Simulation summary

r²SCAN gives a Si vacancy with added 4 H near the interface of nitrided SiO2 on 4H-SiC(11-20) (2.2 Å into the 4H-SiC from interface 1) (remark: one site in one model; a nearby site is lower; a lower state of another sort isn't counted; not checked against measurements) a binding energy (positive if bound) relative to 4 free H atoms (Fermi level at the CBM of 4H-SiC) of 14.23 eV.
HISS gives a Si vacancy with added 4 H near the interface of SiO2 on Si(001) (model 3) (3.4 Å into the Si from interface 1) (remark: one site in one model; includes a wider rearrangement of the stack; not checked against measurements) a binding energy (positive if bound) relative to 4 free H atoms (Fermi level at the CBM of Si) of 12.15 eV.